r²SCAN gives ZrTi4Co5 [No. 123] an elastic constant (C11) of 253 GPa, an elastic constant (C12) of 99.5 GPa, an elastic constant (C13) of 102 GPa, an elastic constant (C33) of 263 GPa, an elastic constant (C44) of 80.0 GPa and an elastic constant (C66) of 84.0 GPa.